O2 as a molecular interstitial in an amorphous oxide with cation composition In:Zn = 2:1, at a site beside a void where it rests at charge 0 as a triplet O2 molecule, with O bonded to Zn at 2.18 Å, In at 2.62 Å, and O bonded to In at 2.59 Å | r²SCAN (remark: a learned potential made the glass; not checked against measurements, and a related check on crystals missed; one site in one model; includes a lasting rearrangement of the glass) | transition level below conduction band (0/-1): 0.51 eV
the aqueous equilibrium [Ba(H2O)9]²⁺ + H2PO4⁻ ⇌ [Ba(H2PO4)(H2O)8]⁺ + H2O, ligand, in any protonation state: phosphate | ωB97M-V/SMD//B3LYP-D4 with 12 explicit outer waters (remark: this method missed its lab check; the method's mean absolute error on like measurements is 1.8 log units) | log10 of the binding constant at 25 °C: -0.8 | standard Gibbs energy of reaction at 25 °C: 4.5 kJ/mol
pair of neutral Na and Rh atoms in vacuum, putative electronic ground state | scalar-relativistic r²SCAN | highest occupied orbital energy (0.5 Å apart): -5.67 eV | highest occupied orbital energy (0.6 Å apart): -5.34 eV | highest occupied orbital energy (0.7 Å apart): -5.60 eV | highest occupied orbital energy (0.8 Å apart): -4.75 eV | highest occupied orbital energy (0.9 Å apart): -4.22 eV | highest occupied orbital energy (1 Å apart): -4.25 eV
a-HfO2 with an OH site density of 6.7 sites/nm², reaction [C4H10O3P]H* + HfCl4 → [C4H10O3P]HfCl3* + HCl at a full inhibitor layer of butylphosphonic acid (bound by BuPO3H2 + OH* → PC4H10O3* + H2O; 3.3 per nm²), cell footprint 1.19 nm² | ωB97M-V//r²SCAN+rVV10 (remark: not checked against measurements; one patch of a glass that a learned potential made) | reaction energy (from the separated reactants to the adsorbed products): -1.07 eV
HBr adsorbed on α-cristobalite SiO2(101) with 2.4 × 10¹⁴ OSiMe3 and 2.4 × 10¹⁴ OH per cm², not dissociated, surface concentration 0.61E14 cm-2 | r²SCAN+rVV10 (remark: one of several forms of this termination) | net Bader charge on the adsorbate: 0.00 e | vacuum level shift on adsorption: 0.10 eV
Sc5Pt9Si7 (P-6, No. 174), after r2SCAN structural relaxation | r²SCAN + Boltzmann transport with a constant mean free path (remark: not checked against measurements) | transverse orbital magnetoresistance Δρ/ρ (averaged over three axes, with field times mean free path at 100 T nm): 1.2 % | transverse orbital magnetoresistance Δρ/ρ (averaged over three axes, with field times mean free path at 1000 T nm): 52 % | longitudinal orbital magnetoresistance Δρ/ρ (averaged over three axes, with field times mean free path at 100 T nm): 0.62 % | longitudinal orbital magnetoresistance Δρ/ρ (averaged over three axes, with field times mean free path at 1000 T nm): 24 %
a shorted capacitor of wurtzite AlN (0001) between Al(001) electrodes, 8 cation planes thick, fcc Al strained to fit the film, abrupt single-domain model, at the interface that the polarization points away from | r²SCAN+rVV10 (remark: not checked against measurements; an electrode reconstructed) | areal density of contacts from the film's N to the electrode's Al: 12.0 per nm² | shortest length of contacts from the film's N to the electrode's Al: 1.92 Å | mean length of contacts from the film's N to the electrode's Al: 1.94 Å
amorphous Si3N4 with 4.3 NH2 and 4.3 NH per nm², etch step (*N)2SiF2 + H2O(g) → (*N)SiF2(OH) + *NH (H2O breaking the Si-N back bond; once the site has reacted with 1 HF), at the Si that starts bonded to F at 1.59, F at 1.61, N at 1.73 and N at 1.75 Å, whose 1.73 Å bond breaks, 1.16 nm² cell | HSE06-D3(BJ)//r²SCAN+rVV10 (remark: not checked against measurements; its edge-sharing tetrahedra may be unusually reactive; one patch of a glass that a learned potential made; one site of one small amorphous model; the surface is metastable, as it has a lower form) | reaction energy (from the separated reactants to the product): 0.71 eV
wurtzite GaN (P63mc), Na on Ga's site | r²SCAN (remark: this charge state isn't settled) | distance from the Na atom to its nearest neighbour, N (charge +1): 2.20 Å | displacement of the Na atom from the lattice site (charge +1): 0.02 Å | distance from the Na atom to its nearest neighbour, N (charge 0): 2.19 Å | displacement of the Na atom from the lattice site (charge 0): 0.05 Å
CoAl (cobalt monoaluminide) (Pm-3m, No. 221), free-standing [110] nanowire (d = 0.85 nm), wire stoichiometry Al10Co10, 20 atoms in the 1D unit cell, temperature 300 K, axial current flow | PBEsol (remark: not checked against measurements) | ballistic conductance (Fermi level shifted by -0.2 eV): 4.57 G₀ | ballistic conductance (Fermi level shifted by -0.1 eV): 3.94 G₀ | ballistic conductance (Fermi level shifted by +0.1 eV): 5.02 G₀ | ballistic conductance (Fermi level shifted by +0.2 eV): 4.71 G₀
pair of neutral F and Lu atoms in vacuum, lowest electronic state found, relative to the separated-atom limit | scalar-relativistic MP2 (remark: not checked against measurements) | interaction energy (0.5 Å apart): 924.0 eV | interaction energy (0.6 Å apart): 500.6 eV | interaction energy (0.7 Å apart): 275.5 eV | interaction energy (0.8 Å apart): 155.1 eV | interaction energy (0.9 Å apart): 89.45 eV | interaction energy (1 Å apart): 52.31 eV
the gas-phase ion-pair formation e⁻ + HfCpMe → HfMe⁺ + Cp⁻ + e⁻ | CCSD(T)//ωB97X-D3(BJ) (remark: not checked against measurements) | thermochemical threshold energy at 0 K: 9.00 eV
low-density a-InGaZnO4 (ρ = 5.24 g/cm³), Ga atom (neighbours O at 1.82, 1.83, 1.87 and 1.97 Å; nearest metal Ga at 2.98 Å; 4.3 Å from the defect) at an O vacancy (charge +1; the missing O was bonded to 1 In and 3 Zn; nearest metals In at 1.9 Å, Zn at 2.3 Å, Zn at 2.3 Å, Zn at 2.5 Å and Ga at 3.8 Å) | HSE06 on r²SCAN geometries (remark: a learned potential made the glass; this form is never the stable one in HSE06) | net s spin on the atom (in its PAW sphere): 0.003 electrons | net p spin on the atom (in its PAW sphere): 0.001 electrons | net d spin on the atom (in its PAW sphere): 0.001 electrons
the aqueous equilibrium [Ni(SO4)(H2O)5] + SO4²⁻ ⇌ [Ni(SO4)2(H2O)4]²⁻ + H2O, ligand, in any protonation state: sulfate | ωB97M-V/SMD//B3LYP-D4 with 12 explicit outer waters (remark: this method missed its lab check; the method's mean absolute error on like measurements is 1.8 log units; a structure keeps a stray imaginary mode) | log10 of the binding constant at 25 °C: 0.5 | standard Gibbs energy of reaction at 25 °C: -2.8 kJ/mol
H12Si108 model of a-Si:H with 10% H, reaction Si-H + H2 → Si-H + H2 of one molecule with one Si-H bond, attack on Si at one representative 1.5 Å bond, its nearest-neighbour distances being 1.50 Å to H and 2.33, 2.35 and 2.48 Å to Si, with the outgoing H attached to 1 Si | transition-state theory on r²SCAN+rVV10 (remark: not checked against measurements; a learned potential made the glass; other bonds change too; some cells of the glass have a lower form; no tunnelling or back reaction) | log10 of the rate per bond in s⁻¹ (in equilibrium with the gas at 1 bar, 400 °C): -10.9 | log10 of the rate per bond in s⁻¹ (in equilibrium with the gas at 1 bar, 900 °C): -3.2
β-Ga2O3 (C2/m) with 8.33% Zr occupancy of the Ga sublattice (N_Zr = 3.2×10²¹ cm⁻³), periodic neutral impurity centers, 6 O in the first coordination shell, pristine r2SCAN lattice vectors, non-SOC calculation | HSE06 on r²SCAN geometries (remark: not checked against measurements) | calculated band gap of the undoped host: 4.151 eV
diffusion of the Si vacancy along the (131) twin boundary in C54 TiSi2, with a the shortest axis and c the longest | RPBE (remark: not checked against measurements) | segregation energy from the same defect in bulk TiSi2 (negative if bound): -1.17 eV
amorphous SiOCN with 11 at.% H (Si40O40N18C10H14 model), one He atom, transition state, bottleneck of one cell, ring atoms: 7 Si, 2 N and 5 O, center to nearest atom of unperturbed glass: 1.76 Å, shortest contact: 2.18 Å for He–O | r²SCAN+rVV10 (remark: the glass is a bond-switching model) | Bader charge of He: -0.02 e | largest displacement of an atom of the glass: 1.09 Å | strain energy of the glass: 0.20 eV
amorphous In-Ga-Zn oxide (In:Ga:Zn = 5:1:3), In atom (bonded to 5 O; 2.69 Å from the defect) at an O vacancy (charge +2; the missing O was bonded to 3 In and 1 Zn; nearest metals In at 2.3 Å, In at 2.7 Å, Zn at 2.7 Å, In at 2.8 Å and In at 3.4 Å) | LAK on r²SCAN geometries (remark: such values missed their lab check, which had only other elements; a learned potential made the glass; includes a lasting rearrangement of the glass) | quadrupole coupling C_Q of ¹¹⁵In: -109 MHz
pair of neutral C and V atoms in vacuum, lowest electronic state found, relative to the separated-atom limit | scalar-relativistic r²SCAN (remark: not checked against measurements) | interaction energy (0.35 Å apart): 857.1 eV | interaction energy (0.4 Å apart): 617.3 eV | interaction energy (0.45 Å apart): 457.5 eV | interaction energy (0.5 Å apart): 342.6 eV
Os2Al3 (I4/mmm, No. 139), after r2SCAN structural relaxation | r²SCAN + Boltzmann transport with a constant relaxation time (remark: this method missed its lab check on Hall coefficients for a constant mean free path; so anisotropic that a polycrystal's value can lie far from the mean) | ordinary weak-field Hall coefficient at 295 K (negative if electron-like) (field along a): 2.58 ×10⁻¹⁰ m³/C | ordinary weak-field Hall coefficient at 295 K (negative if electron-like) (field along c): 4.79 ×10⁻¹⁰ m³/C | ordinary weak-field Hall coefficient at 295 K (negative if electron-like) (averaged over directions): 3.32 ×10⁻¹⁰ m³/C
N_O defect in a-In-Ga-Zn-O with a cation ratio of In:Ga:Zn = 3:1:1, 4-fold O site, pre-defect In–O distances 2.10/2.18/2.23/2.40 Å | r²SCAN (remark: a learned potential made the glass; not checked against measurements, and a related check on crystals missed; a single hole may be bound too weakly; one site in one model) | effective correlation energy U: 0.46 eV
the gas-phase ion-pair formation e⁻ + SnCl2(NH3) → SnCl2⁻ + NH3⁺ + e⁻ | r²SCAN-D4//ωB97X-D3(BJ) (remark: not checked against measurements) | thermochemical threshold energy at 0 K: 9.21 eV
pristine RuAl(110), Al atom (bonded to 3 C, and to 2 Ru and Al of the surface) of intact adsorbed AlEt3, θ = 1.00 nm⁻² | PBEsol ΔSCF on r²SCAN+rVV10 geometries (remark: not checked against measurements) | core-level Al 2p3/2 binding-energy shift (relative to Al bonded to 3 C in gaseous AlEt3, after adding the adsorbate-free surface's work function): -1.82 eV
CCCHCCHCC* dissociation into CCHCCHCC* and C* on Ru(10-15) | optB88-vdW//rev-vdW-DF2 (remark: not checked against measurements) | reaction energy (each species adsorbed separately): -0.02 eV
CH3C(O)NCH2* on Rh(111) | rev-vdW-DF2 (remark: this method missed its lab check) | adsorption energy (negative if bound): -2.47 eV | formation energy (against CH4(g), NH3(g), H2O(g) and H2(g)): 2.48 eV
Cu(111) (clean surface), reaction C6H13S* → C6H13* + S* at a full inhibitor layer of hexanethiol (bound by HexSH → C6H13S* + ½ H2; 6.1 per nm²), cell footprint 1.48 nm² | transition-state theory on optB88-vdW//r²SCAN+rVV10 (remark: r2SCAN+rVV10 missed its lab check on layers' densities and losses) | Arrhenius activation energy of the forward reaction (250 °C): 1.37 eV | log10 of the rate constant of the forward reaction in s⁻¹ (250 °C): -0.2 | log10 of the forward rate per site in s⁻¹, ignoring the reverse reaction (250 °C): -0.2
pair of adjacent S vacancies in the same plane of a freestanding puckered SnS monolayer | r²SCAN+rVV10 + spin-orbit coupling (remark: the same atoms are lower as another defect; an unsure charge correction; such values missed their lab check) | transition level above valence band (+2/0): 0.52 eV | transition level below conduction band (+2/0): 1.27 eV | transition level relative to the vacuum level (+2/0): -4.44 eV
NbPd2 (Immm, No. 71), J ∥ [100] on (001), single crystal, Fuchs-Sondheimer-type diffuse surfaces with p = 0 | r²SCAN + a Boltzmann size-effect model (remark: not checked against measurements; its bulk resistivity comes from a calculation that missed its lab check) | square-wire resistivity at 295 K (5 nm wide): 18.5 μΩ cm | square-wire resistivity at 295 K (10 nm wide): 14.0 μΩ cm | square-wire resistivity at 295 K (20 nm wide): 11.7 μΩ cm
the gas-phase dissociative ionization e⁻ + ZrCl4(C2H4) → ZrCl3(C2H4)⁺ + Cl + 2 e⁻ | ωB97M-V//ωB97X-D3(BJ) (remark: not checked against measurements) | thermochemical threshold energy at 0 K: 11.21 eV
pair of neutral Mg and Ar atoms in vacuum, lowest electronic state found, relative to the separated-atom limit | scalar-relativistic ωB97M-V (remark: not checked against measurements) | interaction energy (0.9 Å apart): 94.73 eV | interaction energy (1 Å apart): 67.90 eV | interaction energy (1.1 Å apart): 48.53 eV | interaction energy (1.2 Å apart): 34.06 eV | interaction energy (1.3 Å apart): 23.57 eV | interaction energy (1.4 Å apart): 16.24 eV
bilayer of α-In2Se3-type Ga2S3 (fourfold side down) on α-In2Se3-type Ga2S3 (fourfold side up) sliding from AcBbA BcCaB to AcBbA CaAbC stacking, sites labeled bottom to top, uppercase for anions and lowercase for cations | HSE06-D3(BJ) on r²SCAN+rVV10 geometries (remark: not checked against measurements) | change in the electrostatic potential step (vacuum above minus below): 4.4 mV | switchable 2D polarization (half the magnitude of the change in the vertical dipole per area): 0.019 pC/m